Calculated properties

At the r2SCAN meta-GGA level, neodymium oxyselenide (space group P-3m1, no. 164) (T/K = 300) shows a κL of 13 W/m-K, an isotopically pure lattice thermal conductivity of 14 W/m-K, a lattice contribution to the thermal conductivity with 100 nm grains of 8.1 W/m-K, a lattice thermal diffusivity of 7.0 mm²/s, a volumetric specific heat at constant volume of 1.86 MJ/(m³ K) and a heat-capacity-weighted anharmonic phonon linewidth as a percentage of frequency of 1.3.
At the r2SCAN+U and HSE06 level, Cr3O24P6W (space group P1, no. 1) shows a high-frequency dielectric constant of 4.01, an ε0 − ε∞ of 11.0, a n of 2.00, a birefringence δ of 0.093, a below-gap reflectance of 0.111 and an electronic contribution to the polarizability of 51.3 Å³ per formula unit.
According to r2SCAN+U, O3VY (space group P63cm, no. 185) (T/K = 300) has a size of cubic forces relative to harmonic forces in per cent for classical thermal motion of 16, a % of heat-carrying phonon scattering from 4ph processes of 3 and a wave-like tunneling share of κL in percent of 6.
At the r2SCAN meta-GGA level, O11Zr6 (space group Pmm2, no. 25) shows a cell volume per atom of 11.9 Å3/atom.
At the r2SCAN meta-GGA level, AlLaO6Te (space group P-31c, no. 163) shows an average frequency weighted by the La partial VDOS of 120 cm⁻¹, an average frequency weighted by the Al partial VDOS of 417 cm⁻¹, an average frequency weighted by the Te partial VDOS of 266 cm⁻¹ and an average frequency weighted by the O partial VDOS of 469 cm⁻¹.
According to r2SCAN meta-GGA, O29Ta12 (space group C2/m, no. 12) has a √⟨u_a²⟩ of Ta at 298 K of 0.060 angstrom, a b-axis RMS displacement of Ta at 298 K of 0.056 angstrom, an rms displacement of Ta along c at 298 K of 0.060 angstrom, a √⟨u_a²⟩ of O at 298 K of 0.087 angstrom, a b-axis RMS displacement of O at 298 K of 0.088 angstrom and an rms displacement of O along c at 298 K of 0.087 angstrom.
At the r2SCAN meta-GGA level, AsCdGaS (space group R3m, no. 160) shows a longitudinal e_max of 0.13 C/m², a maximum d33 over all directions of 1.4 pC/N, a maximum shear piezoelectric coefficient d of 1.9 pC/N, a magnitude of the hydrostatic piezoelectric coefficient dh of 0.0 pC/N, a longitudinal g_max of 13.5 mV m/N and a maximum piezoelectric coupling k² for the thickness mode of 0.1 %.
At the r2SCAN meta-GGA level, durangite (AlAsFNaO4) (T/K = 600) shows a size of cubic forces relative to harmonic forces in per cent for classical thermal motion of 21, a % of heat-carrying phonon scattering from 4ph processes of 20 and a wave-like tunneling share of κL in percent of 27.
According to r2SCAN with spin–orbit coupling, conduction electrons in Bi2LaLi3 (space group P-3m1, no. 164) (remark: The undoped crystal's own electrons and holes change the coefficient by 10 μV/K or more up to 10¹⁹ per cm³ at 300 K, up to 10²⁰ at 600 K and up to 10²⁰ at 900 K, and the second set's often at heavier doping and lower temperature too. Those values hang on the overlap, and on giving electrons and holes the same relaxation time. r2SCAN can close a real gap. HSE06 gives these bands no gap) has a S (300 K, doping 1e+18 cm⁻³) of -37 uV/K, a S (300 K, doping 1e+19 cm⁻³) of -85 uV/K, a S (300 K, doping 1e+20 cm⁻³) of -108 uV/K and a S (300 K, doping 1e+21 cm⁻³) of -47 uV/K.
At the r2SCAN and r2SCAN+rVV10 level, InTe (space group R-3m) shows a highest polar LO phonon frequency of 167 cm⁻¹.
At the r2SCAN with spin–orbit coupling level, holes in Sb2S3 (space group R-3m) (remark: The undoped crystal's own electrons and holes change the coefficient by 10 μV/K or more up to 10¹⁸ per cm³ at 600 K and up to 10¹⁹ at 900 K, and the second set's often at heavier doping and lower temperature too. Those values hang on the gap, and on giving electrons and holes the same relaxation time. r2SCAN usually makes a gap too narrow. HSE06 gives these bands a gap of 0.70 eV) shows a S (600 K, doping 1e+18 cm⁻³) of 424 uV/K, a S (600 K, doping 1e+19 cm⁻³) of 469 uV/K, a S (600 K, doping 1e+20 cm⁻³) of 284 uV/K and a S (600 K, doping 1e+21 cm⁻³) of 124 uV/K.
According to r2SCAN meta-GGA, AlCu2GaS4 (space group I-4, no. 82) (T/K = 600) has a cutoff frequency for 50% of the phonon heat transport of 35 cm⁻¹ and a cutoff frequency for 90% of the phonon heat transport of 63 cm⁻¹.